First-principles data

With PBEsol, we obtain for NiRhPt4Al6 in I4/mmm a volume per atom of 13.8 A^3/atom.
Calculations on Hg2SeTe in I-42d with SCAN+rVV10 yield an enthalpy of formation of -0.16 eV per atom.